## AuBaF5 [P-1, #2]
DFT (PBEsol) results
remark: doubtful
hole mass (harmonic mean over directions): 1.041 m_e

## HfSe2Br2 [C2/m, #12]
DFT-LDA results
remark: doubtful
hole mass (harmonic mean over directions): 1.467 m_e

## kesterite SnZnAg2Te4
r2SCAN+SOC results
remark: doubtful: the gap is so narrow that the bands may be inverted
hole mass (harmonic mean over directions): 0.075 m_e

## Zn4S2SeTe [P-4m2, #115]
r2SCAN meta-GGA results
remark: doubtful
hole mass (harmonic mean over directions): 0.480 m_e

## CaPdO3 [Cmcm]
r2SCAN meta-GGA results
remark: doubtful
hole mass (harmonic mean over directions): 2.160 m_e

## PbCaSr2S4 [P2/m, #10]
r2SCAN meta-GGA results
hole mass (harmonic mean over directions): 0.636 m_e

## B2Al4P3As3 [P3m1, #156]
DFT-LDA results
hole mass (harmonic mean over directions): 0.341 m_e

## RhAlF6 [R-3, #148]
DFT (PBEsol) results
remark: doubtful
hole mass (harmonic mean over directions): 6.273 m_e

## Sr2Ba2As2O [I4/mmm, #139]
r2SCAN meta-GGA results
hole mass (harmonic mean over directions): 0.320 m_e

## Ga5P4As [Imm2, #44]
DFT (PBEsol) results
hole mass (harmonic mean over directions): 0.206 m_e
shear modulus (Hill average): 51.01 GPa
Young's modulus (Hill average): 126.7 GPa
Poisson's ratio (Hill average): 0.241
Vickers hardness (empirical estimate): 7.703 GPa

## Ag2CaSiTe4 [I-42m, #121]
r2SCAN meta-GGA results
hole mass (harmonic mean over directions): 0.446 m_e

## CaRb2BrClI2 [Immm, #71]
DFT (PBEsol) results
hole mass (harmonic mean over directions): 1.271 m_e
shear modulus (Hill average): 7.18 GPa
Young's modulus (Hill average): 18.72 GPa
highest zone-centre vibration of the computed cell: 283.1 cm⁻¹
Poisson's ratio (Hill average): 0.303
longitudinal speed of sound in a polycrystal: 2.683 km/s

## SnCO2Cl [C2/m]
r2SCAN meta-GGA results
hole mass (harmonic mean over directions): 1.108 m_e

## TiZnN2 [I-42d, #122]
r2SCAN meta-GGA results
hole mass (harmonic mean over directions): 0.958 m_e

## AgRbSe [P63/mmc, #194]
SCAN results
hole mass (harmonic mean over directions): 0.142 m_e

## NiHf2S4 [Cm, #8]
AM05+U results
remark: doubtful: the gap is so narrow that the bands may be inverted
hole mass (harmonic mean over directions): 0.334 m_e

## BeNaP [P-6m2, #187]
DFT (PBEsol) results
hole mass (harmonic mean over directions): 0.590 m_e
shear modulus (Hill average): 34.90 GPa
Young's modulus (Hill average): 85.93 GPa
elastic constant C11: 178.0 GPa
elastic constant C12: 41.49 GPa

## InTl4Br3I2 [C2/m, #12]
DFT (PBEsol) results
remark: doubtful
hole mass (harmonic mean over directions): 0.428 m_e

## Ga2Sb2TeS3Se2 [P1, #1]
HISS results
remark: doubtful
hole mass (harmonic mean over directions): 0.787 m_e

## AgCdCl3 [P-31m, #162]
r2SCAN+D4 results
remark: doubtful
hole mass (harmonic mean over directions): 1.500 m_e

## NbAg2LiS4 [P-42m, #111]
DFT (PBEsol) results
remark: doubtful
hole mass (harmonic mean over directions): 0.791 m_e

## HfSnO3 [R3m, #160]
TASK results
hole mass (harmonic mean over directions): 1.027 m_e

## β-SrCN2, at 4 GPa
rev-vdW-DF2 results
hole mass (harmonic mean over directions): 0.805 m_e

## FrCsAg2Te2 [P-3m1]
r2SCAN+SOC results
hole mass (harmonic mean over directions): 0.151 m_e